First-principles data

Q: What does derived from perturbation theory for the dielectric response (r2SCAN) give for BiTe<sub>2</sub>Tl in #227?
A: The largest principal refractive index is 5.03 and the mean Born charge of Bi is 7.24 e.

Q: What does derived from perturbation theory for the dielectric response (r2SCAN) give for Bi<sub>2</sub>Pb<sub>3</sub>Te<sub>6</sub> in #12?
A: The largest principal refractive index is 5.43 and the mean Born charge of Bi is 8.29 e.

Task: estimate the derived from perturbation theory for the dielectric response (r2SCAN) result for Bi<sub>2</sub>SnTe<sub>4</sub> in #166.
Answer: largest principal refractive index 5.81 and mean Born charge of Bi 6.84 e

Task: estimate the derived from perturbation theory for the dielectric response (r2SCAN) result for PbGeTe2 in R3m.
Answer: largest principal refractive index 5.49 and mean Born charge of Ge 5.49 e

Q: What does derived from perturbation theory for the dielectric response (r2SCAN) give for GePb<sub>3</sub>Te<sub>4</sub> in #217?
A: The largest principal refractive index is 4.68 and the mean Born charge of Pb is 5.65 e.

Task: estimate the derived from perturbation theory for the dielectric response (r2SCAN) result for CaSn3Te4 in R3m.
Answer: largest principal refractive index 5.70 and mean Born charge of Sn 6.71 e

Task: estimate the derived from perturbation theory for the dielectric response (r2SCAN) result for Ca<sub>3</sub>SnTe<sub>4</sub> in #221.
Answer: largest principal refractive index 3.59 and mean Born charge of Sn 6.65 e